At the r²SCAN level, monoclinic NaLi$_4$TaO$_5$ in C2/m, no. 12 shows an effective mass of electrons along the crystallographic b axis of 0.53 m_e, a m$_e$* (26° from [101]) of 1.6 m_e and a m$_e$* (2° from [10−1]) of 19 m_e. According to r2SCAN+rVV10, triclinic C$_{24}$H$_{20}$Cl$_2$CuN$_4$O$_4$ in P-1, no. 2 has an electron effective mass along a direction 16° from [001] of 11 m_e and an electron effective mass at 22° from the a axis of 14 m_e. At the r2SCAN+rVV10 level, C13H12O2S2 in P-1 shows a m$_e$* (12° from [011]) of 4.0 m_e, a m$_e$* (13° from [110]) of 10 m_e and a m$_e$* (13° from [1−11]) of 21 m_e. According to r2SCAN+rVV10, triclinic C$_3$H$_{14}$FGe$_2$InN$_2$O$_7$ in P-1, no. 2 has a m$_e$* at 4° from b of 0.50 m_e, an electron effective mass at 2° from the a axis of 0.60 m_e and a m$_e$* (⊥ ab) of 1.6 m_e.